First-principles data

When ScN (Fm-3m) is measured, the Debye temperature is 721 K. When rock-salt scandium mononitride (Fm-3m) is calculated with DFT-PBE, the aggregate compressional wave velocity VP is 9.772 km/s, the transverse sound velocity vt of the polycrystalline aggregate is 6.041 km/s and the θD^el is 878.1 K. When tetragonal AgCl2Cu (P-4m2) (pressure: 1 GPa) is calculated with DFT-PBEsol, the lowest optical phonon frequency at Γ (imaginary shown as negative) is 27.75 cm⁻¹.